Computed values

## fluorinated MgO(111), with 13.1 bridging F per nm², recoil ejection of F from the surface, outermost F atom with 3 F-Mg bonds to the surface, recoil along the outward surface normal, 0.91 nm² cell, 0 K
r²SCAN molecular dynamics results
remark: not checked against measurements; the fragment may still share charge with the slab where its flight was stopped
estimated outward translational energy of the desorbed F atom after a recoil of 9.176 eV: 0.15 eV